Compound, Symmetry, Case, Method, Remark, Result
rhombohedral LaAlO3, R-3c, "N dopant on an O site paired with a N dopant on an O site (NO–NO), C1 geometry, q = +4", HSE06 at r²SCAN's lattice, the structure may be metastable in r2SCAN, bond length r(N–N) in the defect center 1.104 Å
HfO2 (hafnium oxide), Pca21, "N dopant on an O site paired with a N dopant on an O site (NO–NO), charge state +4, 4-fold coordinated O site, C1 symmetry", PBEsol at r²SCAN's lattice, -, bond length r(N–N) in the defect center 1.135 Å
"bare, unpassivated (-111) surface of the monoclinic polymorph of ZrO2", -, "N atom (bonded to N and O) of intact adsorbed N2O, adsorption density 0.75 nm⁻²", r²SCAN+rVV10, -, "N–N bond length 1.12 Å; bond distance R(N–O) 1.19 Å; height along the surface normal, measured from the adsorbate-free slab's topmost heavy atom 1.9 Å"
BN, F-43m, "interstitial N, charge 0, D2 but nearly D2d symmetry", HSE06 at r²SCAN's lattice, -, bond length r(N–N) in the defect center 1.262 Å
wurtzite AlN, P63mc, "Zr on Al's site next to interstitial N, charge +1, C1 but nearly Cs symmetry", RPBE at r²SCAN's lattice, the structure changed as it relaxed, bond length r(N–N) in the defect center 1.364 Å
α-Al2O3, -, "N dopant on an O site paired with a N dopant on an O site (NO–NO), C1 geometry, q = +1", RPBE at r²SCAN's lattice, -, bond length r(N–N) in the defect center 1.450 Å